Relaxed structures from a DFT study of these cases:
- (cyclopentadienyl)tris(dimethylamido)hafnium adsorbed on a full inhibitor layer of CF3COOH (bound by CF3COOH + OH* → C2O2F3* + H2O; 3.4 per nm²) on amorphous SiO2 with 4.1 OH per nm²
- the reaction [C2F3O2]* + HfCp(NMe2)3 → NMe2* + [C2F3O2]Hf(C5H5)(NMe2)2 (HfCp(NMe2)3 = (cyclopentadienyl)tris(dimethylamido)hafnium) at a full inhibitor layer of CF3COOH (bound by CF3COOH + OH* → C2O2F3* + H2O; 3.4 per nm²) on amorphous SiO2 with 4.1 OH per nm²
- the reaction O-H* + HfCp(NMe2)3 → O-Hf(C5H5)(NMe2)2* + HNMe2 (HfCp(NMe2)3 = (cyclopentadienyl)tris(dimethylamido)hafnium) at a full inhibitor layer of CF3COOH (bound by CF3COOH + OH* → C2O2F3* + H2O; 3.4 per nm²) on amorphous SiO2 with 4.1 OH per nm²
- (cyclopentadienyl)tris(dimethylamido)hafnium adsorbed on a full inhibitor layer of CF3COOH (bound by CF3COOH + OH* → C2O2F3* + H2O; 3.4 per nm²), less one molecule per cell, on amorphous SiO2 with 4.1 OH per nm²
- the reaction O-H* + HfCp(NMe2)3 → O-Hf(C5H5)(NMe2)2* + HNMe2 (HfCp(NMe2)3 = (cyclopentadienyl)tris(dimethylamido)hafnium) at a full inhibitor layer of CF3COOH (bound by CF3COOH + OH* → C2O2F3* + H2O; 3.4 per nm²), less one molecule per cell, on amorphous SiO2 with 4.1 OH per nm²
- the reaction [C2F3O2]* + HfCp(NMe2)3 → NMe2* + [C2F3O2]Hf(C5H5)(NMe2)2 (HfCp(NMe2)3 = (cyclopentadienyl)tris(dimethylamido)hafnium) at a full inhibitor layer of CF3COOH (bound by CF3COOH + OH* → C2O2F3* + H2O; 3.4 per nm²), less one molecule per cell, on amorphous SiO2 with 4.1 OH per nm²

They can include metastable forms and reference structures, such as a clean host or a free molecule. Learned potentials proposed many of the starting structures, and made any amorphous part.

A slab (C21F15H30HfN3O65Si29), relaxed in r2SCAN+rVV10 with the first 34 atoms held:
164
Lattice="12.0481 0 0 -0.1842 12.0409 0 0 0 30" pbc="T T F"
H 6.495 8.504 6
H 1.397 2.37 6.221
H 5.891 4.253 6.189
H 11.44 11.547 6.236
O 0.269 11.591 6.618
O 0.771 2.226 6.933
O 8.161 3.645 7.092
H 10.633 4.226 7.212
Si 6.606 3.958 7.436
Si 6.571 8.685 7.449
Si 0.771 0.764 7.654
O 7.192 10.182 7.744
H 2.94 4.14 7.884
Si 9.444 3.98 8.027
O 5.941 2.668 8.148
O 7.549 7.546 8.092
O 5.076 8.57 8.086
O 2.237 0.405 8.21
O 6.488 5.182 8.481
O 9.145 0.083 8.704
O 11.695 0.874 8.784
O 9.067 5.368 8.81
O 3.884 10.753 8.875
O 9.703 2.679 8.951
Si 7.654 6.183 8.968
Si 7.948 10.878 9.001
Si 3.326 0.06 9.346
Si 10.2 1.178 9.301
Si 4.285 9.267 9.312
O 8.806 9.659 9.647
O 2.968 8.441 9.835
O 6.863 11.426 10.101
O 5.329 9.28 10.562
O 2.308 11.819 10.685
Si 3.01 4.296 9.326
O 3.007 5.891 9.459
O 4.471 1.163 9.657
Si 5.354 2.517 9.657
O 4.381 3.75 9.988
O 1.802 3.572 10.131
O 7.322 6.442 10.519
Si 2.839 7.02 10.572
O 6.536 2.62 10.774
O 10.34 1.117 10.909
Si 9.183 9.486 11.223
O 1.394 6.766 11.273
O 10.654 10.035 11.515
O 11.742 3.296 11.554
O 4.122 7.032 11.578
Si 1.318 3.309 11.658
O 9.023 7.967 11.732
Si 7.098 11.501 11.711
O 9.031 3.191 11.766
Si 10.457 2.395 11.911
Si 7.694 7.069 11.949
Si 4.979 8.383 11.919
Si 7.595 2.456 11.98
Si 1.999 0.282 12.136
O 7.941 0.88 12.083
O 8.139 10.351 12.095
O 1.961 1.916 12.212
O 0.309 11.814 12.32
O 6.418 7.915 12.496
O 1.754 4.571 12.607
O 5.845 11.361 12.734
Si 1.211 6.103 12.755
Si 11.39 10.645 12.818
O 4.036 9.239 12.909
O 8.067 5.902 12.999
O 2.759 11.579 13.218
O 10.727 1.883 13.418
O 11.753 6.026 13.399
O 0.156 9.393 13.429
O 7.028 2.845 13.46
O 1.915 7.257 13.664
O 10.322 11.333 13.853
Si 3.352 10.268 13.964
F 4.583 5.58 14.339
Si 10.223 0.768 14.45
Si 1.119 8.494 14.371
Si 5.858 11.42 14.371
Si 8.584 5.57 14.478
O 9.173 4.072 14.583
Si 7.324 1.978 14.806
O 7.203 10.574 14.836
O 6.149 0.882 14.911
O 8.71 1.147 14.868
Si 11.334 6.438 14.921
O 2.267 9.495 14.891
O 4.523 10.77 14.949
O 9.737 6.577 14.995
F 9.279 9.094 15.043
O 1.026 0.252 15.293
O 6.566 7.787 15.291
O 7.233 5.64 15.449
O 0.091 7.759 15.411
H 9.515 3.824 15.465
O 1.816 5.024 15.501
C 6.334 6.625 15.453
C 4.893 6.077 15.552
F 4.041 7.054 15.84
O 11.001 0.869 15.915
O 11.681 5.225 16.022
C 0.182 0.415 16.13
C 7.404 10.135 16.081
O 7.073 2.861 16.188
C 0.883 4.804 16.218
C 8.8 9.501 16.217
F 4.771 5.105 16.45
F 9.653 10.431 16.7
O 6.656 10.242 17.004
O 9.053 3.379 17.148
F 8.784 8.484 17.07
C 7.851 3.305 17.159
F 0.07 3.023 17.546
C 0.997 3.993 17.524
H 3.87 10.23 17.518
C 0.448 0.04 17.608
H 5.243 0.558 17.64
F 2.198 3.449 17.632
F 0.447 10.751 17.662
H 8.62 0.226 17.876
H 5.832 7.494 17.939
F 1.552 0.64 18.038
F 6.952 5.185 18.235
F 11.485 0.358 18.413
H 7.183 1.1 18.441
F 5.815 3.345 18.427
C 7.044 3.852 18.366
H 4.305 8.279 18.353
C 3.892 10.87 18.386
C 4.713 0.084 18.452
F 0.786 4.799 18.57
C 8.083 0.578 18.773
C 5.165 7.764 18.775
H 4.814 6.817 19.216
H 8.748 1.304 19.262
H 9.36 10.455 19.409
F 7.678 3.598 19.504
C 3.302 10.61 19.646
H 7.696 7.52 19.657
N 5.851 8.577 19.748
N 7.547 11.545 19.666
C 4.525 0.607 19.755
H 2.754 9.721 19.921
H 4.908 1.545 20.127
Hf 5.769 10.603 20.11
C 8.758 10.936 20.194
C 6.907 7.798 20.374
C 3.574 11.713 20.492
H 9.399 11.689 20.676
H 6.507 6.86 20.791
H 8.518 10.183 20.947
H 7.369 8.35 21.193
H 3.272 11.814 21.524
N 6.01 10.518 22.135
H 7.306 0.248 22.297
H 4.903 8.751 22.366
C 6.569 11.592 22.929
C 5.296 9.573 22.967
H 5.974 0.118 23.463
H 4.452 10.043 23.498
H 5.957 9.144 23.736
H 7.259 11.203 23.693

A slab (C21F15H30HfN3O65Si29), relaxed in r2SCAN+rVV10 with the first 34 atoms held:
164
Lattice="12.0481 0 0 -0.1842 12.0409 0 0 0 30" pbc="T T F"
H 6.495 8.504 6
H 1.397 2.37 6.221
H 5.891 4.253 6.189
H 11.44 11.547 6.236
O 0.269 11.591 6.618
O 0.771 2.226 6.933
O 8.161 3.645 7.092
H 10.633 4.226 7.212
Si 6.606 3.958 7.436
Si 6.571 8.685 7.449
Si 0.771 0.764 7.654
O 7.192 10.182 7.744
H 2.94 4.14 7.884
Si 9.444 3.98 8.027
O 5.941 2.668 8.148
O 7.549 7.546 8.092
O 5.076 8.57 8.086
O 2.237 0.405 8.21
O 6.488 5.182 8.481
O 9.145 0.083 8.704
O 11.695 0.874 8.784
O 9.067 5.368 8.81
O 3.884 10.753 8.875
O 9.703 2.679 8.951
Si 7.654 6.183 8.968
Si 7.948 10.878 9.001
Si 3.326 0.06 9.346
Si 10.2 1.178 9.301
Si 4.285 9.267 9.312
O 8.806 9.659 9.647
O 2.968 8.441 9.835
O 6.863 11.426 10.101
O 5.329 9.28 10.562
O 2.308 11.819 10.685
Si 3.011 4.298 9.325
O 3.011 5.893 9.461
O 4.47 1.164 9.658
Si 5.351 2.518 9.655
O 4.38 3.751 9.987
O 1.803 3.574 10.128
O 7.324 6.443 10.522
Si 2.837 7.021 10.574
O 6.538 2.624 10.764
O 10.337 1.118 10.909
Si 9.184 9.487 11.224
O 1.388 6.766 11.266
O 11.742 3.3 11.544
O 10.656 10.036 11.519
O 4.116 7.035 11.585
O 9.032 3.198 11.75
Si 1.317 3.314 11.655
O 9.015 7.97 11.738
Si 7.1 11.502 11.709
Si 10.456 2.403 11.902
Si 4.973 8.388 11.921
Si 7.596 2.466 11.969
Si 7.686 7.071 11.957
Si 1.996 0.287 12.134
O 7.931 0.887 12.084
O 8.147 10.36 12.095
O 1.959 1.921 12.21
O 0.303 11.828 12.323
O 6.41 7.921 12.505
O 1.749 4.575 12.605
O 5.844 11.344 12.725
Si 1.202 6.106 12.75
Si 11.389 10.652 12.821
O 4.026 9.252 12.897
O 8.044 5.914 13.023
O 2.748 11.59 13.228
O 10.722 1.897 13.411
O 7.034 2.866 13.446
O 11.747 6.031 13.399
O 0.162 9.404 13.427
O 1.906 7.259 13.655
O 10.312 11.344 13.848
Si 3.347 10.273 13.962
Si 10.216 0.782 14.439
F 4.792 5.23 14.424
Si 1.122 8.5 14.368
Si 5.855 11.42 14.359
Si 8.583 5.595 14.499
O 9.183 4.102 14.597
Si 7.314 1.984 14.781
O 7.188 10.558 14.84
O 6.138 0.891 14.867
O 8.7 1.15 14.858
Si 11.328 6.458 14.918
O 2.274 9.491 14.891
O 4.52 10.775 14.944
O 9.735 6.623 14.978
F 9.295 9.146 15.111
O 0.091 7.775 15.409
O 6.515 7.803 15.409
O 0.755 12.025 15.391
H 9.489 3.833 15.487
O 1.792 4.991 15.541
O 7.275 5.68 15.515
C 4.924 5.985 15.534
C 6.329 6.627 15.502
F 3.989 6.918 15.522
O 10.998 0.908 15.901
O 11.657 5.262 16.037
C 7.475 10.318 16.118
C 0.108 0.326 16.185
O 7.055 2.856 16.166
C 0.853 4.836 16.265
C 8.826 9.593 16.268
F 4.767 5.199 16.596
F 9.72 10.479 16.761
H 4.392 9.511 17.007
O 9.035 3.336 17.139
F 8.74 8.586 17.133
O 6.839 10.653 17.072
C 7.835 3.242 17.157
H 5.157 0.249 17.626
C 0.926 4.103 17.619
C 0.313 0.085 17.701
F 0.009 3.125 17.651
F 2.127 3.58 17.808
C 4.209 8.771 17.769
H 1.987 8.681 17.88
F 0.382 10.824 17.891
H 3.401 11.535 17.939
F 1.372 0.78 18.12
C 2.948 8.326 18.223
C 4.393 0.071 18.398
F 11.304 0.424 18.429
F 5.792 3.206 18.412
C 7.04 3.656 18.42
H 6.273 8.207 18.381
F 7.015 4.997 18.479
C 5.206 8.068 18.49
F 0.66 4.959 18.611
H 3.975 1.049 18.679
C 3.166 7.356 19.234
H 6.858 0.256 19.362
C 4.56 7.195 19.395
F 7.663 3.201 19.503
N 4.759 11.424 19.548
H 2.401 6.828 19.781
C 6.053 0.125 20.104
H 5.045 6.54 20.103
Hf 4.042 9.615 20.144
H 5.741 1.131 20.425
H 2.645 0.167 20.7
H 6.891 8.693 20.678
H 0.78 11.63 20.658
H 0.322 9.242 20.918
N 2.246 10.135 20.966
H 6.282 11.648 20.97
C 1.763 11.492 21.134
H 1.642 8.17 21.428
C 1.271 9.195 21.476
C 6.551 8.765 21.713
N 5.189 9.25 21.787
H 6.662 7.773 22.178
H 7.242 9.444 22.236
H 1.636 11.74 22.199
H 1.034 9.405 22.53
C 4.768 9.388 23.166
H 3.738 9.739 23.216
H 4.836 8.432 23.708
H 5.402 10.107 23.706

A slab (C21F15H30HfN3O65Si29), relaxed in r2SCAN+rVV10 with the first 34 atoms held:
164
Lattice="12.0481 0 0 -0.1842 12.0409 0 0 0 30" pbc="T T F"
H 6.495 8.504 6
H 1.397 2.37 6.221
H 5.891 4.253 6.189
H 11.44 11.547 6.236
O 0.269 11.591 6.618
O 0.771 2.226 6.933
O 8.161 3.645 7.092
H 10.633 4.226 7.212
Si 6.606 3.958 7.436
Si 6.571 8.685 7.449
Si 0.771 0.764 7.654
O 7.192 10.182 7.744
H 2.94 4.14 7.884
Si 9.444 3.98 8.027
O 5.941 2.668 8.148
O 7.549 7.546 8.092
O 5.076 8.57 8.086
O 2.237 0.405 8.21
O 6.488 5.182 8.481
O 9.145 0.083 8.704
O 11.695 0.874 8.784
O 9.067 5.368 8.81
O 3.884 10.753 8.875
O 9.703 2.679 8.951
Si 7.654 6.183 8.968
Si 7.948 10.878 9.001
Si 3.326 0.06 9.346
Si 10.2 1.178 9.301
Si 4.285 9.267 9.312
O 8.806 9.659 9.647
O 2.968 8.441 9.835
O 6.863 11.426 10.101
O 5.329 9.28 10.562
O 2.308 11.819 10.685
Si 3.005 4.302 9.326
O 3.009 5.897 9.459
O 4.472 1.163 9.658
Si 5.35 2.519 9.655
O 4.374 3.75 9.986
O 1.794 3.593 10.135
O 7.324 6.449 10.522
Si 2.841 7.022 10.576
O 6.533 2.632 10.77
O 10.338 1.114 10.909
Si 9.2 9.483 11.215
O 1.4 6.771 11.284
O 10.68 10.025 11.478
O 11.74 3.297 11.56
O 4.127 7.032 11.58
O 9.034 3.193 11.746
Si 1.316 3.321 11.663
O 9.022 7.97 11.735
Si 7.111 11.492 11.711
Si 10.455 2.395 11.908
Si 4.977 8.389 11.921
Si 7.597 2.468 11.969
Si 7.688 7.077 11.956
Si 2.007 0.295 12.135
O 7.918 0.886 12.087
O 8.181 10.37 12.093
O 1.967 1.927 12.199
O 0.321 11.814 12.328
O 6.416 7.931 12.509
O 1.745 4.578 12.62
Si 1.212 6.113 12.768
Si 11.399 10.634 12.789
O 5.882 11.289 12.75
O 4.018 9.242 12.897
O 8.043 5.923 13.024
O 2.782 11.604 13.212
O 10.707 1.876 13.414
O 11.753 6.053 13.412
O 0.158 9.38 13.402
O 7.06 2.87 13.455
O 1.926 7.263 13.675
O 10.32 11.311 13.82
Si 3.357 10.283 13.951
Si 10.219 0.743 14.432
Si 1.127 8.508 14.364
Si 5.875 11.395 14.383
F 4.737 5.367 14.455
Si 8.593 5.628 14.502
O 9.226 4.15 14.595
O 6.143 0.882 14.845
Si 7.326 1.964 14.777
O 8.709 1.123 14.868
Si 11.318 6.491 14.924
O 2.25 9.539 14.873
O 7.2 10.554 14.943
O 4.528 10.757 14.947
O 9.725 6.694 14.963
O 1.101 0.651 15.163
O 0.1 7.794 15.416
H 9.508 3.86 15.485
O 7.282 5.682 15.518
O 6.562 7.822 15.5
O 1.766 5.027 15.551
C 4.937 6.038 15.608
C 6.355 6.648 15.558
F 9.382 9.304 15.608
F 4.029 6.992 15.706
O 11.019 0.781 15.887
C 0.266 0.505 16.01
O 11.628 5.285 16.044
O 7.081 2.84 16.16
C 0.818 4.834 16.255
C 7.361 10.426 16.262
F 4.803 5.182 16.62
C 8.682 9.731 16.655
O 9.061 3.329 17.128
O 6.624 10.849 17.104
C 7.862 3.217 17.153
H 3.586 9.981 17.228
F 0.303 10.56 17.19
F 9.434 10.628 17.318
F 0.104 2.91 17.421
C 0.415 11.894 17.369
H 1.54 8.288 17.546
F 8.451 8.704 17.473
C 0.884 3.999 17.551
F 1.847 0.128 17.726
F 2.123 3.607 17.796
C 3.581 9.107 17.858
C 2.508 8.203 18.013
F 11.821 0.218 18.341
F 5.836 3.089 18.423
C 7.065 3.587 18.429
F 6.991 4.925 18.508
H 4.393 11.559 18.494
F 0.433 4.709 18.589
C 4.651 8.662 18.673
H 5.604 9.158 18.785
C 2.908 7.198 18.926
H 0.133 7.719 19.219
H 11.078 9.108 19.176
H 3.93 0.955 19.296
H 2.303 6.377 19.284
C 4.236 7.48 19.332
C 4.47 0.01 19.458
F 7.713 3.138 19.5
H 5.48 0.278 19.809
C 11.773 8.537 19.812
H 4.818 6.905 20.037
Hf 2.815 9.314 20.279
N 0.772 9.377 20.348
N 3.604 11.21 20.42
H 11.17 8.092 20.619
H 11.512 11.023 20.631
C 0.19 10.413 21.187
H 3.087 0.792 21.596
H 0.956 11.088 21.574
C 3.511 11.919 21.687
H 4.691 0.191 22.038
H 5.182 9.229 22.017
H 11.709 9.979 22.049
N 3.167 8.647 22.175
H 3.07 11.29 22.461
H 1.265 7.918 22.655
C 4.521 8.67 22.688
H 4.939 7.657 22.806
C 2.281 7.918 23.053
H 2.597 6.87 23.182
H 4.57 9.156 23.673
H 2.254 8.367 24.058

A slab (C21F15H30HfN3O65Si29), relaxed in r2SCAN+rVV10 with the first 34 atoms held:
164
Lattice="12.0481 0 0 -0.1842 12.0409 0 0 0 30" pbc="T T F"
H 6.495 8.504 6
H 1.397 2.37 6.221
H 5.891 4.253 6.189
H 11.44 11.547 6.236
O 0.269 11.591 6.618
O 0.771 2.226 6.933
O 8.161 3.645 7.092
H 10.633 4.226 7.212
Si 6.606 3.958 7.436
Si 6.571 8.685 7.449
Si 0.771 0.764 7.654
O 7.192 10.182 7.744
H 2.94 4.14 7.884
Si 9.444 3.98 8.027
O 5.941 2.668 8.148
O 7.549 7.546 8.092
O 5.076 8.57 8.086
O 2.237 0.405 8.21
O 6.488 5.182 8.481
O 9.145 0.083 8.704
O 11.695 0.874 8.784
O 9.067 5.368 8.81
O 3.884 10.753 8.875
O 9.703 2.679 8.951
Si 7.654 6.183 8.968
Si 7.948 10.878 9.001
Si 3.326 0.06 9.346
Si 10.2 1.178 9.301
Si 4.285 9.267 9.312
O 8.806 9.659 9.647
O 2.968 8.441 9.835
O 6.863 11.426 10.101
O 5.329 9.28 10.562
O 2.308 11.819 10.685
Si 3.056 4.297 9.324
O 3.142 5.894 9.433
Si 5.365 2.49 9.641
O 4.474 1.149 9.651
O 4.399 3.718 10.011
O 1.823 3.63 10.136
O 7.339 6.418 10.538
Si 2.876 7.01 10.535
O 6.618 2.559 10.647
O 10.362 1.138 10.908
O 1.384 6.731 11.116
Si 9.132 9.476 11.242
O 11.744 3.326 11.51
Si 1.315 3.331 11.647
O 4.092 7.061 11.617
O 10.584 10.063 11.574
Si 7.092 11.533 11.712
O 9.035 3.217 11.763
O 8.997 7.953 11.76
Si 7.602 2.442 11.908
Si 10.462 2.429 11.892
Si 4.985 8.4 11.937
O 8.02 0.88 12.046
Si 7.689 7.019 11.991
Si 1.963 0.29 12.124
O 8.054 10.312 12.102
O 1.946 1.931 12.194
O 0.259 11.852 12.3
O 6.399 7.865 12.536
O 1.715 4.609 12.607
Si 1.125 6.135 12.596
O 5.828 11.497 12.728
O 4.096 9.288 12.943
Si 11.308 10.732 12.854
O 8.044 5.883 13.088
O 11.64 6.082 13.156
O 2.688 11.568 13.218
O 6.848 2.858 13.257
O 10.733 1.984 13.422
O 1.787 7.29 13.534
O 0.062 9.506 13.536
O 10.235 11.458 13.861
Si 3.361 10.304 13.98
F 5.298 5.236 14.131
Si 1.043 8.508 14.336
Si 5.853 11.638 14.368
Si 10.153 0.908 14.461
Si 8.413 5.401 14.589
Si 7.384 2.402 14.756
Si 11.376 6.268 14.753
F 4.015 6.854 14.782
O 7.137 10.656 14.834
O 6.265 1.078 14.884
O 8.676 1.344 14.903
O 8.4 3.84 14.88
O 2.267 9.446 14.854
O 4.506 10.943 14.926
F 4.142 2.85 14.959
C 5.032 6.087 15.124
O 9.827 6.064 15.059
F 9.011 8.877 15.061
O 0.974 0.333 15.275
O 0.004 7.65 15.301
O 0.119 4.967 15.426
C 6.266 6.924 15.504
O 7.36 6.189 15.619
O 6.165 8.084 15.769
O 10.96 0.968 15.932
C 0.159 0.574 16.12
C 7.458 10.409 16.087
C 4.192 2.456 16.226
O 6.603 3.046 16.194
F 4.66 5.362 16.209
C 8.723 9.524 16.193
F 3.844 1.179 16.312
F 9.771 10.326 16.489
C 0.473 4.449 16.587
O 0.521 3.279 16.819
C 5.578 2.673 16.892
F 3.293 3.176 16.924
O 6.933 10.841 17.076
F 1.85 6.28 17.24
F 8.616 8.637 17.18
C 0.484 0.332 17.614
H 9.14 1.022 17.648
H 10.257 3.049 17.698
H 7.921 3.081 17.684
C 0.853 5.495 17.661
H 6.596 5.462 17.812
F 0.216 11.051 17.846
F 1.718 0.725 17.907
F 11.832 6.27 17.928
O 5.601 2.572 18.108
H 7.498 0.853 18.278
F 11.683 0.944 18.449
C 8.471 1.302 18.463
N 8.347 2.778 18.559
C 9.697 3.378 18.575
H 9.623 4.465 18.568
F 1.228 4.902 18.79
C 6.419 5.475 18.875
H 4.25 4.999 19.045
H 8.88 0.922 19.401
H 10.234 3.056 19.465
C 5.186 5.246 19.526
H 4.911 0.53 19.624
H 8.438 5.956 19.686
C 7.401 5.718 19.867
H 3.12 2.074 20.116
Hf 6.7 3.339 20.154
H 6.531 0.817 20.284
C 5.453 0.918 20.497
N 5.102 2.297 20.794
C 5.413 5.325 20.92
C 3.681 2.441 20.989
H 3.413 3.484 21.146
C 6.781 5.624 21.131
H 9.451 4.312 21.174
H 5.268 0.253 21.352
N 7.999 2.854 21.662
H 4.68 5.177 21.697
H 3.34 1.867 21.862
C 9.24 3.556 21.93
H 10.097 2.868 21.96
H 7.263 5.745 22.089
H 6.757 1.467 22.647
H 8.495 1.144 22.812
C 7.732 1.935 22.755
H 9.205 4.063 22.907
H 7.744 2.462 23.721

A slab (C19F15H23HfN2O65Si29), relaxed in r2SCAN+rVV10 with the first 34 atoms held:
154
Lattice="12.0481 0 0 -0.1842 12.0409 0 0 0 30" pbc="T T F"
H 6.495 8.504 6
H 1.397 2.37 6.221
H 5.891 4.253 6.189
H 11.44 11.547 6.235
O 0.269 11.591 6.618
O 0.771 2.226 6.933
O 8.161 3.645 7.092
H 10.633 4.226 7.212
Si 6.606 3.958 7.436
Si 6.571 8.685 7.449
Si 0.771 0.764 7.654
O 7.192 10.182 7.744
H 2.94 4.14 7.884
Si 9.444 3.98 8.027
O 5.941 2.668 8.148
O 7.549 7.546 8.092
O 5.076 8.57 8.086
O 2.237 0.405 8.21
O 6.488 5.182 8.481
O 9.145 0.083 8.704
O 11.695 0.874 8.784
O 9.067 5.368 8.81
O 3.884 10.753 8.875
O 9.703 2.679 8.951
Si 7.654 6.183 8.968
Si 7.948 10.878 9.001
Si 3.326 0.06 9.346
Si 10.2 1.178 9.301
Si 4.285 9.267 9.312
O 8.806 9.659 9.647
O 2.968 8.441 9.835
O 6.863 11.426 10.101
O 5.329 9.28 10.562
O 2.308 11.819 10.685
Si 3.017 4.305 9.316
O 3.074 5.902 9.406
O 4.474 1.159 9.655
Si 5.348 2.516 9.655
O 4.368 3.74 9.99
O 1.79 3.634 10.131
Si 2.858 7.009 10.527
O 7.356 6.397 10.565
O 6.51 2.64 10.787
O 10.296 1.1 10.91
O 1.373 6.763 11.132
Si 9.177 9.456 11.227
O 11.718 3.278 11.495
O 10.655 10.011 11.495
Si 1.286 3.332 11.644
O 4.103 7.02 11.574
O 9.009 3.212 11.687
Si 7.102 11.481 11.702
O 8.96 7.958 11.785
Si 10.421 2.41 11.867
Si 4.93 8.399 11.909
Si 7.585 2.486 11.976
Si 7.631 7.04 12.037
Si 1.978 0.311 12.121
O 7.846 0.893 12.126
O 8.193 10.389 12.094
O 1.959 1.95 12.188
O 0.268 11.881 12.259
O 6.358 7.954 12.514
O 1.644 4.616 12.601
Si 1.106 6.16 12.607
O 5.847 11.169 12.674
O 3.914 9.269 12.81
Si 11.372 10.694 12.775
O 11.622 6.185 13.152
O 2.715 11.616 13.232
O 7.857 6.002 13.279
O 10.616 1.964 13.398
O 0.184 9.47 13.366
O 7.153 2.936 13.486
O 1.838 7.241 13.576
O 10.287 11.391 13.795
Si 3.298 10.27 13.929
Si 1.087 8.509 14.298
Si 5.844 11.322 14.294
Si 10.196 0.816 14.425
O 6.079 0.843 14.603
Si 7.256 1.912 14.742
Si 11.232 6.52 14.708
O 9.7 6.858 14.817
F 4.2 7.332 14.792
O 8.676 1.145 14.893
Si 8.192 6.283 14.878
O 2.249 9.463 14.864
O 7.186 10.546 14.9
O 4.516 10.689 14.901
F 5.511 5.63 14.981
O 0.742 12.026 15.186
O 0.532 3.166 15.272
F 2.826 4.75 15.329
O 7.29 7.644 15.276
O 0.032 7.778 15.289
O 11.571 5.14 15.547
F 9.481 9.412 15.485
C 0.551 4.305 15.625
C 5.065 6.725 15.618
O 11.056 0.97 15.84
F 3.897 2.196 15.926
C 0.245 0.526 16.01
C 6.174 7.741 15.967
O 6.924 2.71 16.125
O 8.063 5.291 16.101
C 1.851 4.877 16.241
C 7.576 10.726 16.165
C 8.893 10.004 16.514
F 1.75 6.164 16.578
F 4.412 6.357 16.711
O 5.93 8.613 16.751
C 5.894 3.069 16.867
C 4.685 2.099 17.009
F 9.746 10.911 17.015
O 7.053 11.423 16.98
H 9.772 2.994 17.115
F 5.06 0.837 17.158
F 2.191 4.19 17.327
H 10.034 7.211 17.312
H 8.874 1.484 17.387
C 0.735 0.723 17.463
O 5.881 4.097 17.485
F 8.681 9.097 17.469
F 2.018 0.396 17.556
H 11.692 6.761 17.712
F 0.58 1.983 17.88
C 9.336 2.343 17.88
F 3.987 2.451 18.084
C 10.657 6.739 18.073
Hf 8.209 5.006 18.211
N 10.22 5.387 18.348
F -0.15 11.968 18.284
H 10.165 1.958 18.489
N 8.37 3.055 18.704
H 5.429 6.581 18.671
H 0.094 4.691 18.875
H 10.625 7.386 18.968
H 7.639 8.046 18.978
H 7.235 1.319 19.071
C 11.126 4.766 19.289
C 6.286 6.312 19.263
C 7.462 7.081 19.419
C 7.746 2.126 19.619
H 10.792 3.766 19.558
C 6.423 5.146 20.042
H 5.691 4.357 20.114
H 11.214 5.353 20.22
H 8.493 1.638 20.262
H 7.017 2.618 20.257
C 8.319 6.392 20.309
H 9.296 6.717 20.632
C 7.68 5.195 20.69
H 8.094 4.441 21.342
